At the MS-PBEl level, TaNiSi (#166) shows a calculated band gap of 0.00 eV.
At the GGA-PBEsol level, V substituting for Ti in Sc3Ti2TaN6 (C2/m) (1 in 6) shows a lattice parameter a of 5.301 angstrom, a cell length b of 9.179 angstrom, a c-axis length of 5.348 angstrom, an average of the 6 shortest interatomic distances from the doping site of 2.143 angstrom and a per-atom volume change ΔV/V0 of -0.444 %.
According to GGA-PBEsol, KPH (#1) (remark: doubtful) has a directionally averaged hole effective mass (harmonic mean) of 1.783 m_0.
According to rSCAN, IrRu8 (#12) has a N(E) within ~0.4 eV of EF of 1.004 states/eV per atom.
According to HSE, K2MnI3Cl3 (#42) has a volume per atom of 34.1 Å3/atom.
According to PET-OMat-S (machine-learned potential), FePd2Au (P4/mmm) has a volume per atom of 15.2 Å3/atom.
At the vdW-DF2 level, a neutral Sc antisite on the Sn site (Sc_{Sn}) (site 2 of 2) in ScCoSn4 (#69) (24-atom cell) shows a N(E) within ~0.4 eV of EF of 0.579 states/eV per atom.
According to HSE, the (110) facet of Mg3Sc4Cu (#123) (4.6 Å film) has a vacuum work function of 3.51 eV.
According to PET-OMAD-S (machine-learned potential), the (101) surface of Ba3Mg2 (P4/mmm) (12.6 Å film) has a surface formation energy of 0.37 J m⁻².
According to GGA-PBEsol, the (10-10) facet of Y6FeSn2 (#189) (7.0 Å film) has a total magnetic moment per atom of 0.00 Bohr magnetons per atom.
According to EAM (force field), the (110) facet of TiAuAl (#107) (4.1 Å film) has a surface formation energy of 1.11 J m⁻².
According to r²SCAN, Ga substituting for Ti in Ti3AlC (Pm-3m) (1 in 24) has a N(E) within ~0.4 eV of EF of 0.636 states/eV per atom.
At the HISS level, the (101) facet of Sc3PdAg2 (#123) (9.5 Å film) shows a N(E) within ~0.2 eV of EF of 0.593 states/eV per atom.
According to GGA-PBEsol, Cu2Zn3HgB2Se8 (C2) has an energy relative to the composition-weighted average of CuHg2BSe4 and CuZn2BSe4 in their I-4 forms of -0.706 meV atom⁻¹.
At the r²SCAN level, Zn substituting for Pd (site 4 of 5) in MnPd14Cu (P4/mmm) (1 in 28) shows a lattice parameter a of 5.502 angstrom, a c-axis length of 7.750 angstrom, an average of the 12 shortest interatomic distances from the doping site of 2.702 angstrom and a per-atom volume change ΔV/V0 of -0.434 %.
At the HSE level, ordered Rb2KAs0.75P0.25 (#44) shows a density of 2.808 g/cm³, an average nearest-neighbor distance ⟨dNN⟩ of 3.488 angstrom, a lattice parameter a of 5.872 angstrom, a cell length b of 21.67 angstrom, a c-axis length of 10.19 angstrom and an avg. distance from As to its 11 NNs of 3.686 angstrom.
According to r²SCAN, the neutral Al self-interstitial (Al_{i}) in Ga2AlP3 (#8) (36-atom cell, from the pure elements) has a defect formation enthalpy ΔHf of 4.35 eV.
According to GGA-PBEsol, Ti2Pd3Ag (#123) has a N(E) within ~0.2 eV of EF of 1.071 states/eV per atom, a Hill shear modulus of 44.99 GPa, an isotropic Young's modulus in the Voigt–Reuss–Hill (VRH) scheme of 123.4 GPa, an elastic stiffness coefficient c11 of 206.0 GPa, an elastic stiffness coefficient c12 of 111.5 GPa and an elastic stiffness coefficient c13 of 152.9 GPa.
At the rSCAN level, the (11-20) facet of NaRhS2 (#164) (3.6 Å film) (remark: doubtful) shows a vacuum work function of 5.12 eV.
At the B3PW91 level, GeS2 (#122) shows a calculated largest energy gap near the Fermi level of 4.159 eV and a calculated ε(lowest unoccupied) − ε(highest occupied) of 4.159 eV. In experiments on GeS2 (phase not stated), the band gap is 3.4 eV.
At the GGA-PBEsol level, Al substituting for Mn in CsMnAs (P4/nmm) (1 in 8) (remark: doubtful: the cell's symmetry or starting geometry may have kept it from a lower structure) shows a N(E) within ~0.4 eV of EF of 0.372 states/eV per atom, a spin polarization ratio near the Fermi energy of 9.02 % and a net μ_spin per cell of 5.059 μB.
According to LDA, a (100) slab of Mg2TaN3 (about 10 Å thick ({11-20} on the underlying hexagonal axes), with Cd for the outermost Mg) has a VBM depth below vacuum of 5.47 eV.
At the BEEF-vdW level, a neutral vacant Mo site (Va_{Mo}) in ordered W0.6Mo0.4Ge0.2Si1.8 (#42) (45-atom cell, from the pure elements) (remark: doubtful: it includes the strain energy of another functional's geometry) shows a defect formation enthalpy ΔHf of 3.52 eV.
According to GGA-PBEsol, Sr3LaPd4As4 (#12) has an elastic Debye temperature θD of 265.5 K.